Computed values

Within r2SCAN, an O atom (bonded to 3 Ga; 3.28 Å from the defect) at an O vacancy holding one H (charge -1; as H on metal; the missing O was bonded to 3 Ga; nearest metals Ga at 1.8 Å, Ga at 1.8 Å, Ga at 2.6 Å, Ga at 3.4 Å and Ga at 3.5 Å) in amorphous indium-gallium oxide (1:5 In:Ga) (remark: not checked against measurements; a learned potential made the glass; metals trap two of the electrons, and in HSE06 such forms are almost never as stable as charge +1; includes a lasting rearrangement of the glass; without the cell's charged background, about 0.2 eV higher per unit of positive charge; with the core hole its sign may differ) is found to have an initial-state chemical shift of the O 1s binding energy from its mean in the defect-free film of -0.09 eV and an initial-state chemical shift of the O 1s XPS binding energy from the same atom's defect-free value of -0.14 eV.